Task: estimate the HSE06 on r2SCAN geometries result for an In atom (bonded to 5 O; 3.15 Å from the defect) at an O vacancy holding two H (charge 0; as two H on metals; the missing O was bonded to 2 In, 1 Ga and 1 Zn; nearest metals Zn at 2.0 Å, Ga at 2.4 Å, In at 2.5 Å, In at 2.5 Å and Ga at 3.3 Å) in low-density non-crystalline InGaZnO$_4$ (mass density 4.75 g/cm³) (remark: such values missed their lab check, which had only other elements; a learned potential made the glass; the sign means little, as η is near 1).
Answer: quadrupole coupling C_Q of ¹¹⁵In -79 MHz

Q: What does HSE06 give for Ti replacing Hf near the interface of an amorphous HfO$_2$ layer on amorphous SiO$_2$ (7-coordinated site (all O) in amorphous HfO$_2$, 0.4 Å away from interface 2) (remark: one site in one model; a metastable level; the glass itself may hold the carrier; not converged with the cell's size; this method missed its lab check; includes rebonding)?
A: The vertical level above valence band of amorphous HfO2 (charge -1 to -2) is 5.93 eV, the relaxation energy after the vertical transition (charge -1 to -2) is 1.25 eV, the vertical level above valence band of amorphous HfO2 (charge -2 to -1) is 3.46 eV, the relaxation energy after the vertical transition (charge -2 to -1) is 1.22 eV and the mass-weighted displacement ΔQ between the charge states (-1/-2) is 5.6 amu^½ Å.

Task: estimate the r2SCAN ΔSCF on r2SCAN+rVV10 geometries result for a Si atom (in C4H12NSi; bonded to 2 H and N, and to O of the surface) of the adsorbed product of the step O-H* + SiH2(NHtBu)2 → O-SiH2(NHtBu)* + tBuNH2 on low-cristobalite SiO$_2$ (101) facet terminated by single silanols at 4.9/nm² (at a coverage of 0.61/nm²) (remark: not checked against measurements; the product may have lower forms).
Answer: core-level Si 2p3/2 binding-energy shift (relative to Si bonded to 2 H and 2 N in gaseous SiH2(NHtBu)2) 1.13 eV, initial-state part of the Si 2p3/2 shift (relative to Si bonded to 2 H and 2 N in gaseous SiH2(NHtBu)2) 1.53 eV and final-state (screening) part of the Si 2p3/2 shift (relative to Si bonded to 2 H and 2 N in gaseous SiH2(NHtBu)2) -0.40 eV

Task: estimate the HSE06-D3(BJ)//r2SCAN+rVV10 result for the reaction [C4H10O3P]* + Mo(cht)(CO)3 → [C4H10O3P]Mo(cht)(CO)2* + CO (Mo(cht)(CO)3 = tricarbonyl(cycloheptatriene)molybdenum) at a full inhibitor layer of butylphosphonic acid (bound by BuPO3H2 + OH* → PC4H10O3* + H2O; 5.4 per nm²) on amorphous Al2O3 with 7.2 OH per nm² (1.11 nm² cell) (remark: not checked against measurements; a higher saddle may lie on the way; from a constrained structure, not a true saddle; one patch of a glass that a learned potential made; the reference layer relaxed to a lower form; the slab has a lower form).
Answer: transition-state energy (relative to the separated reactants) 2.26 eV and activation barrier (from the adsorbed state) 2.98 eV

Task: estimate the transition-state theory on rev-vdW-DF2//r2SCAN+rVV10 result for bis(cyclopentadienyl)ruthenium adsorbed on a full inhibitor layer of butanethiol (bound by BuSH → C4H9S* + ½ H2; 5.7 per nm²) on bare Ru(0001) (1.57 nm² cell, gas at 10 Pa) (remark: not checked against measurements; with estimated vibrations).
Answer: log10 of the equilibrium fractional coverage by the intact molecule, ignoring reactions (250 °C) -8.2

Q: What does harmonic transition-state theory on RPBE//rev-vdW-DF2 give for the elementary step cyclo[C(CH$_2$CH$_3$)CH$_2$CH$_2$CH$_2$CH$_2$CH]* → cyclo[C(CH$_2$CH$_3$)CH$_2$CH$_2$CH$_2$CHCH]* + H* on the Mo(110) surface?
A: The log10 of the backward rate constant in s⁻¹ (300 °C, per site at unit coverages) is 7.4 and the log10 of the reaction probability per collision from the gas (300 °C) is -8.6.

Task: estimate the scalar-relativistic MP2 result for a two-atom system of uncharged Zn and Sb in free space (head-on impact, CM-frame energies, lowest electronic state obtained) (remark: not checked against measurements).
Answer: distance of closest approach (at 1 eV) 2.179 Å, distance of closest approach (at 3 eV) 1.890 Å, distance of closest approach (at 10 eV) 1.633 Å, distance of closest approach (at 30 eV) 1.380 Å, distance of closest approach (at 100 eV) 1.110 Å and distance of closest approach (at 300 eV) 0.881 Å

Q: What does scalar-relativistic PBE0 give for a two-atom system of uncharged Al and W in free space (for the lowest-energy unrestricted determinant found) (remark: unlike r2SCAN's)?
A: The net number of unpaired spins (0.7 Å apart) is 3.

Q: What does ωB97M-V//r2SCAN+rVV10 with a CCSD(T) cluster correction give for the etch step (*Si)2SiF2 + H2O(g) → (*Si)SiF2(OH) + *SiH (H2O breaking the Si-Si back bond; once the site has reacted with 1 HF) on Si(100)-(2×1):H with one H on each dimer atom (1.18 nm² surface cell) (remark: not checked against measurements)?
A: The adsorption energy before reaction (negative if bound) is -0.25 eV and the reaction energy (from the separated reactants to the product) is -0.88 eV.

Task: estimate the r2SCAN result for S bound to a monovacancy in cubic Pd (Fm-3m) (S in 8-fold Pd coordination) (remark: run without spin, though r2SCAN would give the crystal moments).
Answer: vibrational energy ħω of S in the fixed host (lowest of three modes) 21 meV, vibrational energy ħω of S in the fixed host (middle of three modes) 21 meV and vibrational energy ħω of S in the fixed host (highest of three modes) 26 meV

Q: What does PBEsol on r2SCAN+rVV10 geometries give for an MFM capacitor at V = 0 (film: Pca21 Hf$_{0.5}$Zr$_{0.5}$O$_2$ (001), both electrodes: Mo (110)) (8 cation planes thick, ordered alloy, bcc Mo strained to fit the film, abrupt single-domain model, polarization counted from cubic fluorite, with 1/6 O added for each outermost cation at its top interface, at the top electrode) (remark: the same calculation in r2SCAN+rVV10 missed its lab check; includes any change in the interface's bonding)?
A: The change in the electron barrier on polarization switching (pointing away from the electrode minus toward it) is -0.08 eV.

Task: estimate the r2SCAN on HSE06 geometries result for O-site S in bixbyite In$_2$O$_3$ (charge +3, spin 1/2, about C1 symmetry, nucleus: S with 1 O at 1.59 Å and 3 In at 2.51 to 2.63 Å, part of the defect and with the most spin) (remark: this charge is never the stable one; the isotropic part lacks core polarization).
Answer: isotropic ³³S hyperfine coupling a 46.3 MHz and axial ³³S hyperfine coupling b (A∥ = a + 2b) 45.3 MHz

Task: estimate the RPBE//r2SCAN+rVV10 result for the reaction GeH3CH3(g) → GeH2CH3* + H* (dissociative adsorption) at two bonded surface atoms (bare Ge and bare Ge) on H/Ge(110) surface, H-covered everywhere but the reaction site (1.36 nm² surface cell) (remark: r2SCAN+rVV10 missed its lab check on barriers).
Answer: activation barrier (from the adsorbed state) 0.82 eV, transition-state energy (relative to the separated reactants) 0.99 eV, reverse barrier 1.77 eV and overall barrier (largest rise from any state to a later one) 0.99 eV

Task: estimate the HSE06-D3(BJ)//r2SCAN+rVV10 result for the reaction N-Hf(NEtMe)3* + N2H4 → N-Hf(NEtMe)2(NHNH2)* + HNEtMe (co-reactant's ligand exchange; following N-H* + Hf(NEtMe)4 → N-Hf(NEtMe)3* + HNEtMe; the grafted Hf is bonded to one NH and one NH2 of the surface) on β-Si$_3$N$_4$(0001) bearing 6.0 NH$_2$ groups and 6.0 NH groups per nm² (1.50 nm² surface cell) (remark: not checked against measurements).
Answer: adsorption energy before reaction (negative if bound) -0.80 eV, reaction energy (from the separated reactants to the separated products) -0.17 eV, reaction energy (from the separated reactants to the separated products, at the best site found) -0.44 eV, reaction energy (from the separated reactants to the adsorbed products, before desorption) -0.30 eV and desorption energy of the gaseous product 0.13 eV

Task: estimate the r2SCAN with semicore states result for a Ga atom (bonded to 5 O at 1.84 to 2.24 Å) in Ga$_2$O$_3$ (amorphous) (pristine, quenched model 2) (remark: such values missed their lab check; a learned potential made the glass).
Answer: quadrupole coupling C_Q of ⁷¹Ga 26.6 MHz

Q: What does r2SCAN+rVV10 give for an unsupported 2-cation-layer (100) slab cleaved from ferroelectric o-HfO$_2$ (Pca21) (polar along c, each face carrying 2 H$_2$O per 25 Å² surface cell) (remark: not checked against measurements)?
A: The energy relative to the bulk monoclinic (P21/c) phase and free H2O at 0 K is -6.2 meV per cation and the energy of the crystal that it was cut from relative to the bulk monoclinic (P21/c) phase is 44.8 meV per cation.